crystal & symmetry & system & functional & remark & result \\
\hline
In-Zn-O in the amorphous phase (In:Zn at. ratio 1:2) & - & O atom (bonded to 2 In and 2 Zn; 3.28 Å from the defect) at an O vacancy holding one H (charge -1; as H on metal; the missing O was bonded to 2 In and 2 Zn; nearest metals In at 1.9 Å, Zn at 2.1 Å, Zn at 2.1 Å, In at 2.2 Å and Zn at 3.5 Å) & r2SCAN & not checked against measurements; a learned potential made the glass; it may ionize in a larger cell; metals trap two of the electrons, and in HSE06 such forms are almost never as stable as charge +1; without the cell's charged background, about 0.2 eV higher per unit of positive charge; with the core hole its sign may differ & initial-state O 1s core-level shift (CLS) from the mean O binding energy in the defect-free film -0.28 eV; initial-state ΔBE(O 1s) vs. the same atom without the defect -0.01 eV \\
surface reaction CH$_{3}$OH(ads) → CH$_{3}$O(ads) + H(ads) on Cp-covered Ir(111) (1.9 Cp nm⁻²) & - & A = 1.61 nm² & rev-vdW-DF2 & the layer has a lower arrangement that the search missed & O-H bond length in the transition state (breaking bond) 1.41 Å; ν‡ (magnitude of the imaginary frequency, fixed slab) 1015 cm^-1; net Bader charge on the adsorbate in the activated complex -0.24 e; change in forward activation energy on including zero-point energy -0.17 eV \\
Ti2AlN & P63/mmc & MAX-phase structure, in tension along [2-1-10], other stresses relaxed & r2SCAN & - & ε$_{trans}$ (⊥ load, ⊥ [0001]) at ε$_{axial}$ = +1% -0.1 %; ε$_{trans}$ (⊥ load, ⊥ [0001]) at ε$_{axial}$ = +2.5% -0.4 %; ε$_{trans}$ (⊥ load, ⊥ [0001]) at ε$_{axial}$ = +5% -0.7 %; ε$_{trans}$ (⊥ load, ⊥ [0001]) at ε$_{axial}$ = +7.5% -1.1 %; ε$_{trans}$ (⊥ load, ⊥ [0001]) at ε$_{axial}$ = +10% -1.4 %; ε$_{trans}$ (⊥ load, ⊥ [0001]) at ε$_{axial}$ = +12.5% -1.6 % \\
gaseous SnOI2 & - & name: diiodooxotin & G0W0@ωB97X-D3(BJ)//ωB97X-D3(BJ) & - & ionisation energy of occupied level 1, counted from the highest, degenerate levels grouped 9.8 eV \\